First-principles data

Formula  Case  Theory  Remark  Result
bond scission of adsorbed CH2OH that gives HCHO* and H* on molybdenum (110)  -  harmonic transition-state theory on RPBE//rev-vdW-DF2  -  log10 of the forward rate constant in s⁻¹ (200 °C) 7.7; log10 of the forward rate constant in s⁻¹ (300 °C) 8.6; log10 of the forward rate constant in s⁻¹ (400 °C) 9.3; log10 of the backward rate constant in s⁻¹ (300 °C, per site at unit coverages) -1.7
the transition state of the gas-phase ligand exchange RhCl(PF3)2 + Zn(C2H5)2 → Rh(C2H5)(PF3)2 + Zn(C2H5)Cl  singlet path  ωB97X-D3(BJ)  -  Rh-Cl distance (breaking bond) 2.35 Å; Rh-Cl Mayer bond order (breaking bond) 0.66; Zn-C distance (breaking bond) 1.98 Å; Zn-C Mayer bond order (breaking bond) 0.94; Rh-C distance (forming bond) 3.39 Å; Rh-C Mayer bond order (forming bond) 0.00
V_O–2H complex near the interface of a-SiO2 on a-InGaZnO4  2.2 Å into the amorphous InGaZnO4 from interface 1  r2SCAN meta-GGA  one site in one model; a lower structure may be missing; the passivant doesn't stay bonded at the defect; includes a wider rearrangement of the stack; an unsure charge correction; not checked against measurements  binding energy (positive if bound) relative to 2 separate atoms of interstitial H 6.0 Å into the amorphous InGaZnO4 (Fermi level at the VBM of amorphous InGaZnO4) 0.46 eV; binding energy (positive if bound) relative to 2 separate atoms of interstitial H 6.0 Å into the amorphous InGaZnO4 (Fermi level at the CBM of amorphous InGaZnO4) 0.46 eV
Hf-doped rutile TiO2 (1 Hf replacing Ti in 8 formula units)  (001) film at -2% biaxial strain, space group C2/m, the ideal rutile cell's axes a ≤ b  PBEsol on r2SCAN+rVV10 geometries  not checked against measurements  mean Born effective charge of O along a -3.13 e; mean Born effective charge of O along b -3.13 e; mean Born effective charge of O along c -3.66 e